Simulation summary

Crystal  Symmetry  System  Method  Result
(11-20)-oriented Pb2SnSSe2 surface  P-3m1, #164  t_film = 4.2 Å  HSE06  theoretical minimum direct band gap 2.037 eV
BaSrLaO3 (barium strontium lanthanum oxide)  C2/c, #15  -  HSE06  density of states within about 0.4 eV of the Fermi energy 0.217 states/eV per atom